In4S3 in No. 58, temperature: 600, carriers: holes, doping: 19 / r2SCAN meta-GGA / AMSET peak σS² along the most favorable axis divided by σS² along the least favorable axis at equal p-type doping and 600 K 3.7 / peak p-type ZT at 600 K with an assumed lattice thermal conductivity 0.20 / hole deformation potential 2.7 eV / electronic relative permittivity εel provided to AMSET 10.5
Tl2GeS3 in P-1, temperature: 600, carriers: holes, doping: 19 / r2SCAN meta-GGA / AMSET peak σS² along the most favorable axis divided by σS² along the least favorable axis at equal p-type doping and 600 K 7.6 / peak p-type ZT at 600 K with an assumed lattice thermal conductivity 0.23 / hole deformation potential 1.8 eV / electronic relative permittivity εel provided to AMSET 6.3 / DC dielectric constant specified in the AMSET settings 20.4
TaRhSn in No. 216, temperature: 600, carriers: holes, doping: 19 / r2SCAN meta-GGA / AMSET peak σS² along the most favorable axis divided by σS² along the least favorable axis at equal p-type doping and 600 K 1.0 / peak p-type ZT at 600 K with an assumed lattice thermal conductivity 1.89 / hole deformation potential 1.6 eV / electronic relative permittivity εel provided to AMSET 18.3 / DC dielectric constant specified in the AMSET settings 26.7 / effective energy of the polar optical phonons 31 meV